Computed values

r2SCAN+rVV10 run on (100) ordered CdGeAs1.5P0.5 surface [#5] finished: surface energy per unit area = 0.82 J/m^2
GGA-PBEsol run on (100) Ca3GeCl3 surface [#221] finished: surface energy per unit area = 0.35 J/m^2
r²SCAN run on (201) CaIn4Se7 surface [#5] (remark: may be polar) finished: surface energy per unit area = 0.48 J/m^2
r²SCAN run on Sr3SiO5 [P4/ncc], (101) surface finished: surface energy per unit area = 1.04 J/m^2
r²SCAN run on BN [F-43m], (331) surface (remark: may be polar) finished: surface energy per unit area = 4.00 J/m^2
r²SCAN run on (110) ZnGaAlO4 surface [#74] (remark: may be polar) finished: surface energy per unit area = 2.04 J/m^2
GGA-PBEsol run on TlAu3S2 [P-3m1], (01-12) surface finished: surface energy per unit area = 0.17 J/m^2
r²SCAN run on (101) ordered ZnSn0.5Si0.5N2 surface [#82] (remark: may be polar) finished: surface energy per unit area = 2.43 J/m^2
r²SCAN run on (110) LaBiS surface [#129] finished: surface energy per unit area = 0.52 J/m^2
r2SCAN+rVV10 run on (11-22) AlB2-type BaGa2 surface finished: surface energy per unit area = 0.89 J/m^2
r²SCAN run on (010) CeHf7O16 surface [#1] (remark: may be polar) finished: surface energy per unit area = 1.46 J/m^2
r2SCAN+U run on (11-21) WO3 surface [#173] finished: surface energy per unit area = 0.73 J/m^2
r²SCAN run on (02-21) PdTe surface [#160] finished: surface energy per unit area = 0.57 J/m^2
r2SCAN+rVV10 run on (20-21) Rb3O surface [#193] finished: surface energy per unit area = 0.16 J/m^2
r²SCAN run on Li7AlGe2P6 [P1], (001) surface (remark: may be polar) finished: surface energy per unit area = 0.48 J/m^2
r2SCAN+rVV10 run on Tl5SrTiVS8 [P21], (100) surface finished: surface energy per unit area = 0.24 J/m^2